Calculated properties

KFeF$_{6}$ (R$\bar{3}$m) by HSE06 → E$_{f}$ -2.17 eV per atom
Gd$_{3}$ScO (Pm$\bar{3}$m) by HSE06 (remark: not the ground state) → E$_{f}$ -1.09 eV per atom
YZrAu2Ge2 (P3m1) by AM05 → E$_{f}$ -0.71 eV per atom
CaAgIn (I4/mmm) by LDA → E$_{f}$ -0.41 eV per atom
B$_{3}$PN$_{2}$ (Cmcm) by r2SCAN+rVV10 → E$_{f}$ -0.67 eV per atom
Ta$_{2}$NbAu$_{6}$ (R$\bar{3}$m) by HSE06 → E$_{f}$ -0.08 eV per atom
VGe (P2$_{1}$3) by PBEsol → E$_{f}$ -0.34 eV per atom
Ga$_{2}$B$_{2}$As$_{3}$Sb (R3m) by HSE06 → E$_{f}$ -0.04 eV per atom
Hf$_{2}$CuC (P6$_{3}$/mmc) by AM05 → E$_{f}$ -0.45 eV per atom
CdPb$_{4}$SSe$_{4}$ (I$\bar{4}$m2) by HSE06 → E$_{f}$ -0.44 eV per atom
Ti$_{2}$PtNiSi$_{2}$ (Pmn2$_{1}$) by MACE-MPA-0 (machine-learned potential) → E$_{f}$ -0.92 eV per atom
V3Re (P4/mmm) by PET-OMat-S (machine-learned potential) → E$_{f}$ -0.25 eV per atom
V$_{6}$WMo (P4/mmm) by PET-OMAD-S (machine-learned potential) → E$_{f}$ -0.07 eV per atom
InAlB$_{2}$Sb$_{4}$ (Pmm2) by HSE06 (remark: doubtful: it includes the strain energy of another functional's geometry) → E$_{f}$ 0.28 eV per atom
Hg5MgSe2Te4 (P3m1) by MACE-MPA-0 (machine-learned potential) → E$_{f}$ -0.31 eV per atom
CdSrO2 (P3121) by WC → E$_{f}$ -1.97 eV per atom
Fe2NiSn (F-43m) by PET-OMat-S (machine-learned potential) → E$_{f}$ -0.01 eV per atom
Sr2PtCuAs2 (P-6m2) by HSE06 → E$_{f}$ -1.04 eV per atom
TaNb$_{2}$Mn (Immm) by TM → E$_{f}$ -0.06 eV per atom
TiRh$_{4}$ (I4/m) by mBEEF (remark: doubtful: it includes the strain energy of another functional's geometry) → E$_{f}$ -0.50 eV per atom
BaSrAl$_{3}$GaO$_{8}$ (P3) by rMS-RPBEl → E$_{f}$ -2.74 eV per atom
CaIrRuSn$_{2}$ (I$\bar{4}$m2) by LDA (remark: doubtful: it includes the strain energy of another functional's geometry) → E$_{f}$ -0.27 eV per atom
RhAlBr$_{6}$ (C2) by r2SCAN (remark: doubtful: it includes the strain energy of another functional's geometry) → E$_{f}$ -1.06 eV per atom
AgHg$_{2}$InSe$_{4}$ (I$\bar{4}$2m) by PET-MAD-S 1.6 (machine-learned potential) → E$_{f}$ -0.39 eV per atom